Computed values

[MS0] molybdenum digermanide in P6222, No. 180, (0001) surface, 9.0 Å slab (remark: doubtful: it includes the strain energy of another functional's geometry): specific surface energy = 1.65 J m-2
[DFT-r2SCAN] CoIrLaSi2 in I-4m2, No. 119, Mn-for-Co substitution (MnCo), 1/5 substitution: density of states N(E) averaged over approximately EF ± 0.4 eV = 0.486 states/eV per atom